DFT results

DFT (r2SCAN) predicts that Ag₂CuN₄O₁₂ in P1̄, no. 2 has an average QTAIM charge of Ag of 0.81 e, an average QTAIM charge of Cu of 1.25 e, an average QTAIM charge of N of 0.90 e and an average QTAIM charge of O of -0.54 e.
DFT (r2SCAN) predicts that Ag₃AsF₆Cl₂ in C2/m, no. 12 has an average QTAIM charge of Ag of 0.68 e, an average QTAIM charge of As of 3.25 e, an average QTAIM charge of Cl of -0.53 e and an average QTAIM charge of F of -0.70 e.
r2SCAN+rVV10 gives Pr3OsI3 in P21/m an average QTAIM charge of Pr of 1.46 e, an average QTAIM charge of Os of -2.20 e and an average QTAIM charge of I of -0.73 e.
r2SCAN+U predicts that CaFe₄P₄O₁₆ in P1, no. 1 has an average QTAIM charge of Ca of 1.67 e, an average QTAIM charge of Fe of 1.74 e, an average QTAIM charge of P of 3.89 e and an average QTAIM charge of O of -1.51 e.
r2SCAN+U predicts that RaCuFeCmO5 in P4mm has an average QTAIM charge of Ra of 1.61 e, an average QTAIM charge of Cu of 1.09 e, an average QTAIM charge of Fe of 1.77 e, an average Bader charge of Cm of 2.12 e and an average QTAIM charge of O of -1.32 e.
DFT (r2SCAN) gives Sn₆Mg₅Ca in Immm, no. 71 an average QTAIM charge of Ca of 1.29 e, an average QTAIM charge of Mg of 1.45 e and an average QTAIM charge of Sn of -1.42 e.
DFT (r2SCAN) predicts that SnPd₄Mn₃ in I4/mmm, no. 139 has an average QTAIM charge of Mn of 0.82 e, an average QTAIM charge of Pd of -0.72 e and an average QTAIM charge of Sn of 0.42 e.
DFT (r2SCAN) predicts that Co₂Na₅S₄Br in I4mm, no. 107 has an average QTAIM charge of Na of 0.86 e, an average QTAIM charge of Co of 0.85 e, an average QTAIM charge of S of -1.28 e and an average QTAIM charge of Br of -0.89 e.
r2SCAN+rVV10 gives C₄H₈AgFN₈ in P1̄, no. 2 an average QTAIM charge of Ag of 0.69 e, an average QTAIM charge of C of 1.78 e, an average QTAIM charge of N of -1.38 e, an average QTAIM charge of H of 0.50 e and an average QTAIM charge of F of -0.81 e.
r2SCAN+rVV10 gives ordered CdSe₀.₂₅S₀.₇₅ in Pmn2₁, no. 31 an average QTAIM charge of Cd of 0.91 e, an average QTAIM charge of Se of -0.83 e and an average QTAIM charge of S of -0.94 e.
DFT (r2SCAN) predicts that Ca5AgIn4 in P4/mmm has an average QTAIM charge of Ca of 1.31 e, an average QTAIM charge of Ag of -1.37 e and an average QTAIM charge of In of -1.30 e.
DFT (r2SCAN) predicts that PtNiSc₂ in P4/mmm, no. 123 has an average QTAIM charge of Sc of 1.59 e, an average QTAIM charge of Ni of -1.20 e and an average QTAIM charge of Pt of -1.97 e.
DFT (r2SCAN) predicts that Np₂RhLi₃Se₆ in C2/m, no. 12 has an average QTAIM charge of Li of 0.90 e, an average QTAIM charge of Rh of 0.40 e, an average QTAIM charge of Np of 1.77 e and an average QTAIM charge of Se of -1.11 e.
DFT (r2SCAN) predicts that La6Pd13Cd4 in Im-3m has an average QTAIM charge of La of 1.49 e, an average QTAIM charge of Pd of -0.70 e and an average QTAIM charge of Cd of 0.04 e.
DFT (r2SCAN) predicts that PdCa₂Ge in Amm2, no. 38 has an average QTAIM charge of Ca of 1.36 e, an average QTAIM charge of Pd of -1.43 e and an average QTAIM charge of Ge of -1.29 e.
r2SCAN+rVV10 predicts that Y₂SiTe in R3̄m, no. 166 has an average QTAIM charge of Y of 1.73 e, an average QTAIM charge of Si of -2.08 e and an average QTAIM charge of Te of -1.38 e.
r2SCAN+rVV10 predicts that BaSrPdZn in R3m has an average QTAIM charge of Ba of 0.90 e, an average QTAIM charge of Sr of 0.84 e, an average QTAIM charge of Pd of -1.37 e and an average QTAIM charge of Zn of -0.37 e.
r2SCAN+rVV10 predicts that In3Se4 in R-3m has an average QTAIM charge of In of 1.09 e and an average QTAIM charge of Se of -0.82 e.
DFT (r2SCAN) gives AgPdS₂O₈ in C2/m, no. 12 an average QTAIM charge of Ag of 0.89 e, an average QTAIM charge of Pd of 1.42 e, an average QTAIM charge of S of 4.03 e and an average QTAIM charge of O of -1.30 e.
r2SCAN+U predicts that Ti₂VO₁₀P₂ in P2₁/c, no. 14 has an average QTAIM charge of Ti of 2.40 e, an average QTAIM charge of V of 1.65 e, an average QTAIM charge of P of 3.91 e and an average QTAIM charge of O of -1.43 e.
DFT (r2SCAN) predicts that Fe₇Ti₄Ge₆ in Im3̄m, no. 229 has an average QTAIM charge of Ti of 1.37 e, an average QTAIM charge of Fe of -0.17 e and an average QTAIM charge of Ge of -0.71 e.
DFT (r2SCAN) gives Al₇Pd₄Mg₃ in C2/m, no. 12 an average QTAIM charge of Mg of 1.60 e, an average QTAIM charge of Pd of -3.17 e and an average QTAIM charge of Al of 1.13 e.
DFT (r2SCAN) predicts that Fe₅CrSc₂B₂ in P42₁2, no. 90 has an average QTAIM charge of Sc of 1.49 e, an average QTAIM charge of Cr of 0.23 e, an average QTAIM charge of Fe of -0.25 e and an average QTAIM charge of B of -0.97 e.
DFT (r2SCAN) gives Be₆Cu₆Ti in Immm, no. 71 an average QTAIM charge of Ti of 1.49 e, an average QTAIM charge of Cu of -1.61 e and an average QTAIM charge of Be of 1.36 e.